First-principles data

3R-CuO₂Sc by r²SCAN → ρ 4.57 g/cc, formation energy with respect to competing phases 16 meV/atom
BaFe3PtSb12 (R-3) by r²SCAN → magnetization M 0.00 Bohr magnetons per atom
Ca3Mg2Cu2As4 (P-3m1) by r²SCAN → ρ 4.23 g/cc, formation energy with respect to competing phases 10 meV/atom, atomisation energy per atom 3.65 eV/atom
AgSe (Pbca), temperature: 300, bands: hse06, carriers: holes, doping: 19 by AMSET without the carriers' screening of phonons (r²SCAN's bands fitted to HSE06's, with spin-orbit coupling) → AMSET hole drift mobility at T = 300 K 19 cm²/Vs, AMSET hole mobility along the second-best axis at 300 K 19 cm²/Vs, fraction of hole scattering due to polar phonons in the pure crystal at 300 K 93 %, Fröhlich scattering rate for holes in the pristine material at 300 K 108.1 per ps, μh (p = 10¹⁹ cm⁻³, 300 K, AMSET) 17 cm²/Vs, AMSET electrical conductivity at 300 K for a hole concentration of 10¹⁹ cm⁻³ 27 S/cm
tetragonal CaF₄Zn (#88) by r²SCAN → enthalpy of formation -3.40 eV/atom
rhombohedral BiNaO₆Ti₂ (#146) by r²SCANh → enthalpy of formation -2.65 eV/atom
tetragonal Al₂Au₃CuGa₂Te₈ (#81), temperature: 600, bands: hse06, carriers: holes, doping: 19 by r²SCAN's bands fitted to HSE06's (with spin-orbit coupling) → Eg used (HSE06+SOC) 0.82 eV
RbNi2CoO6 (C2/m) by r²SCAN+U → incompressibility 75 GPa
Hg2CdZnSe4 (I-4) by r²SCAN+rVV10 → ρ 6.88 g/cc, formation energy with respect to competing phases 19 meV/atom, atomisation energy per atom 2.41 eV/atom
cubic AsCoTe (110) surface (#198), non-spin-polarized by r²SCAN → surface formation energy 1.15 J/m2
TcAlGe (I4mm), temperature: 300 by r²SCAN → lattice thermal conductivity along the c axis at 300 K (BTE, r2SCAN) 15.11 W/mK, r2SCAN isotope effect P = (κ_pure − κ_nat)/κ_nat on the lattice thermal conductivity at 300 K 5.4 %
tetragonal O₆Ta₂Ti (#136), non-spin-polarized by r²SCAN+U → volume per atom 11.5 Å³ per atom
orthorhombic Ag₄Bi₂O₅ (#52) by r²SCAN+rVV10 → calculated Eg 1.98 eV
tetragonal N₄RhSc₆ (#139) by r²SCAN, Reuss's bound at 300 K → r2SCAN Reuss-averaged bulk modulus at 300 K 162.7 GPa
D022-Ga₃Ti (110) surface by r²SCAN → surface formation energy 1.45 J/m2
rhombohedral BiPbTe₄ (#166), temperature: 600, bands: hse06, carriers: holes, doping: 19 by phonons at Γ and the response to a field (r²SCAN+rVV10) → effective polar optical phonon energy ħω_po 15 meV
Ca2Pd6B (Fm-3m) by r²SCAN → enthalpy of formation -0.70 eV/atom
LaNiSi (I41md), (103) surface, no spin by r²SCAN → surface formation energy 1.30 J/m2
tetragonal Ga₂MgN₄Si (102) surface (#121) by r²SCAN → surface formation energy 2.19 J/m2
orthorhombic GeNS (#60) by r²SCAN → modulus of rigidity (G) 49 GPa, elastic modulus 118 GPa
SnTa2O6 (Cm) by HSEsol → calculated Eg 3.48 eV
trigonal Cu₂Ge₂Li₅ (0001) surface (#164) by r²SCAN → surface formation energy 0.43 J/m2
rhombohedral GaSe₃Si (#148) by rev-vdW-DF2 → volume per atom 23.1 Å³ per atom
trigonal As₂SrZn₂ (#164) by r²SCAN → ρ 5.47 g/cc, formation energy with respect to competing phases -91 meV/atom, atomisation energy per atom 2.91 eV/atom